ScNbAlGaSb2 [Cm, monoclinic]; r2SCAN; theoretical E_gap 0.0 eV
CdHgSSe [R3m]; PBEsol; atomic volume 27 A^3/atom
Ga4AlN3P2 [R3m, rhombohedral]; MACE-MPA-0 (machine-learned potential); incompressibility 102 GPa
ordered Hf0.5Zr0.5N(11-20) surface [P-6m2, hexagonal], 6.3 Å film; PBE; electronic DOS in a window of about ±0.2 eV centered on the Fermi energy 0.561 states/eV per atom